| Formula | Space group | System | Functional | Remark | Result | measured |
|---|---|---|---|---|---|---|
| zirconium(IV) telluride (ZrTe2) | P63mc, #186 | 2D form, 3 layers | rev-vdW-DF2 | doubtful: the result may have an error that comes from the set-up or the analysis | E_vac − EF 5.08 eV | - |
| Pd2SnTe3Se3 | Cm, #8 | point defect Va_Se (q = 0) (next to 2 Pd and 1 Sn), 27-atom cell, from the pure elements | r2SCAN | doubtful: it includes the strain energy of another functional's geometry | formation enthalpy 0.87 eV | - |
| LiIrPb2O6 | R3, #146 | point defect Mg_Li, 1 in 4 | r2SCAN | - | density of electronic states g(E) within roughly 0.4 eV on either side of the Fermi level 0.380 states/eV per atom | - |
| CdSn3Te4 | P4/mmm, #123 | - | r2SCAN | - | volume 31.2 Å³ per atom | - |
| gallium sesquitelluride (Ga2Te3) | I41md, #109 | point defect Ti_Ga, 1 in 12 | HSE06 | doubtful: it includes the strain energy of another functional's geometry | substitutional energy -0.43 eV | - |
| ZnN2O6 | Pa-3, #205 | point defect Va_O (q = 0), 36-atom cell | LDA | - | calculated largest gap near EF 2.803 eV; calculated energy gap between occupied and unoccupied states 2.803 eV | - |
| hafnium monosilicide (HfSi) | Fm-3m, #225 | - | sX-LDA | - | density of electronic states g(E) within roughly 0.4 eV on either side of the Fermi level 0.226 states/eV per atom | - |
| ScBi3Sb2Te9 | P3m1, #156 | point defect Sb_Bi (q = 0) (site 3 of 3), 45-atom cell, from the pure elements | MACE-MPA-0+D3(BJ) (machine-learned potential) | - | formation enthalpy 0.36 eV | - |
| SrSn2Se3 | - | (010)-oriented film, about 11 Å thick (on the ordered crystal's own axes) | HSE06 | - | valence band maximum below the vacuum level 4.64 eV | - |
| Co2AgAl | P3m1, #156 | - | PET-OMat-S (machine-learned potential) | - | lowest optical-branch frequency at the BZ center (negative for an imaginary mode) 72.28 1/cm | - |
| Fe8N | I4/mmm | (101) surface, 4.1 Å film | PBEsol | - | mean distance to the closest neighbouring atom 1.978 Å; geometric slab thickness excluding atomic radii 2.613 Å; closest atom–atom distance 1.850 Å | - |
| Pt4Pd3Sb | I4/mmm | - | PET-OMat-S (machine-learned potential) | - | Hill-averaged shear modulus GH 31.95 GPa; Young's modulus (Voigt–Reuss–Hill average) 90.62 GPa; single-crystal elastic constant C11 205.8 GPa; single-crystal elastic constant C12 173.9 GPa; single-crystal elastic constant C13 173.8 GPa; single-crystal elastic constant C33 201.8 GPa | - |
| MgTaRu2 | Fm-3m | (110) surface, 8.8 Å film | WC | - | E_vac − EF 4.53 eV | - |
| orthorhombic TaIrSi | Pnma, orthorhombic | Bi incorporated on the Ir sublattice, 1 in 8 | r2SCAN | - | substitutional energy 7.27 eV | - |
| Pb3S2Se | P4/mmm | neutral Pb vacancy (next to 6 S), 24-atom cell, from the pure elements | HSE06 | doubtful: it includes the strain energy of another functional's geometry | formation enthalpy 3.01 eV | - |
| Ba2Au2Sn | C2/m, #12 | - | r2SCAN | - | volume 30.5 Å³ per atom | - |
| CaY2Te3 | P-3m1, #164 | - | SevenNet-0 (machine-learned potential) | - | single-crystal elastic constant C44 28.07 GPa; νH 0.356; polycrystalline P-wave velocity 3.264 km s⁻¹; isotropic aggregate VS 1.542 km s⁻¹; ΘD (elastic) 165.0 K | - |
| Sc7AlN8 | Pmmm | neutral N vacancy (site 3 of 4), 32-atom cell, from the pure elements | r2SCAN | - | formation enthalpy 4.19 eV | - |
| In2Ga2PSb3 | R-3m, #166 | point defect Va_In (q = 0), 32-atom cell, from the pure elements | PBEsol | doubtful | formation enthalpy 1.15 eV | - |
| CsCl-type cobalt monosilicide | - | point defect Nb_Co, 25% Nb | PBEsol | - | density of electronic states g(E) within roughly 0.4 eV on either side of the Fermi level 0.597 states/eV per atom; spin polarization around the Fermi energy -4.38 % | - |
| Ca3TaN3 | Cmcm, #63 | (001)-oriented surface, 7.6 Å film | PBEsol | - | calculated Eg^dir 0.267 eV | - |
| ditungsten nitride (W2N) | P63/mmc, #194 | point defect Xe_i (q = 0), 24-atom cell, W-rich | HSE06 | doubtful: it includes the strain energy of another functional's geometry | formation enthalpy 17.74 eV | - |
| Y3RhPd2In2Sn | Cm | neutral Sn-on-In antisite, 27-atom cell, from the pure elements | PBEsol | - | formation enthalpy -0.57 eV | - |
| orthorhombic LaTiO3 | Pnma | Cl substituting for O (4-fold site), 1 in 24 | PBEsol | - | density of electronic states g(E) within roughly 0.4 eV on either side of the Fermi level 0.496 states/eV per atom | - |
| Y2ZrIr3 | P63/mmc, #194 | (10-10)-oriented surface, 14.6 Å film | r²SCAN+SOC | - | density of electronic states g(E) within roughly 0.2 eV on either side of the Fermi level 0.582 states/eV per atom | - |
| SrAg2Zn | R-3m, #166 | (11-20)-oriented surface, 9.1 Å film | r2SCAN | - | E_vac − EF 3.50 eV | - |
| Sn3InGe11C3 | P1 | middle pair | PBEsol | - | density of electronic states g(E) within roughly 0.4 eV on either side of the Fermi level 0.149 states/eV per atom | - |
| nickel monoselenide (NiSe) | P-3m1, #164 | 2D form, 1 layer | BEEF-vdW | - | E_vac − EF 5.03 eV | - |
| PdAuNiSn2 | P3m1 | - | r²SCAN+SOC | - | density of electronic states g(E) within roughly 0.4 eV on either side of the Fermi level 0.354 states/eV per atom | - |
| Mg4CuZn | - | (100)-oriented film, about 13 Å thick, with Cd for the outermost Mg | HSE06 | - | E_vac − EF 3.94 eV | - |
| tellurium(IV) oxide (TeO2) | Fdd2, #43 | (100)-oriented surface, 9.7 Å film | HSE06 | - | valence band maximum below the vacuum level 7.12 eV | - |
| NiFe | P4/nmm, #129 | - | LDA | - | net spin moment 1.43 μ_B/atom | Fe0.5Ni0.5 (alloy, Fm-3m): saturation moment per atom 1.56 μB (single crystal, 300 K, disordered, volume magnetization) |